Computed values

Task: estimate the r2SCAN+rVV10 result for Mn2OF3 (C2/m, monoclinic).
Answer: theoretical VBM–CBM gap 0.6 eV

Q: What does hybrid DFT (HSE06) give for Ge2SeS3 (Pc, monoclinic)?
A: The theoretical VBM–CBM gap is 3.2 eV.

Task: estimate the DFT (r2SCAN) result for Cr3B4 (Immm, orthorhombic) (no spin).
Answer: theoretical VBM–CBM gap 0.0 eV
As measured, Cr3B4 (Immm) has a band gap of 0 eV (metallic, no gap).

Task: estimate the DFT (r2SCAN) result for Ag2CdFe2S5 (Cmc21).
Answer: theoretical VBM–CBM gap 0.7 eV

Q: What does hybrid DFT (HSE06) give for lanthanum metaborate (LaB3O6) (P21, monoclinic)?
A: The theoretical VBM–CBM gap is 7.2 eV.

Task: estimate the hybrid DFT (HSE06) result for Ba2SnB2S6 (P-3, trigonal).
Answer: theoretical VBM–CBM gap 1.1 eV

Task: estimate the DFT (r2SCAN) result for YMnCo (I41md, tetragonal).
Answer: theoretical VBM–CBM gap 0.0 eV

Q: What does DD-r2SCANH with spin-orbit coupling give for Cs2GeF6 (Fm-3m)?
A: The theoretical VBM–CBM gap is 12.7 eV.